{"formula": "BaGa2Ge2 (barium gallium germanide)", "sg": "P-3m1, trigonal", "xc": "TM", "density of states within about 0.2 eV of the Fermi level [states/eV per atom]": 0.231}
{"formula": "Ir-Cu-Zn compound Ir2CuZn", "sg": "P4mm, tetragonal", "case": "(110) facet, 3.8 Å film", "xc": "r2SCAN", "density of states within about 0.2 eV of the Fermi level [states/eV per atom]": 1.124}